DFT results

compound, symmetry, method, calculated Eg [eV], observed
orthorhombic rubidium lead trifluoride, Pnma, HSE06 hybrid DFT, 5.57, -
tetragonal PtMn2O6, P42/mnm, r²SCAN+U, 0.53, -
triclinic YO2H2F, P-1, r²SCAN+rVV10, 5.71, -
monoclinic Ag2TeI6, C2/m, r2SCAN meta-GGA, 1.41, -
orthorhombic nickel(III) oxyhydroxide, Pmn21, r2SCAN meta-GGA, 0.00, "NiO(OH) (phase not stated): optical gap = 1.75 eV (approximate, n-type, charged electrode material, optical absorption)"
tetragonal dirubidium telluride, P4/nmm, DFT (PBE), 1.60, Rb2Te (phase not stated): band gap = 3.3 eV
monoclinic AgMg7, C2/m, r2SCAN meta-GGA, 0.00, -
orthorhombic BeCsAsO4, Pna21, r²SCAN0, 7.48, -
Au3InCl6, R-3, HSEsol, 3.69, -
tetragonal Ru2Ba3O7, I4/mmm, r2SCAN meta-GGA, 0.00, -
orthorhombic TaMg2N3, Cmc21, HSE06 hybrid DFT, 4.17, -
Na2LiAl(BO3)2, P-3m1, r2SCAN meta-GGA, 4.43, -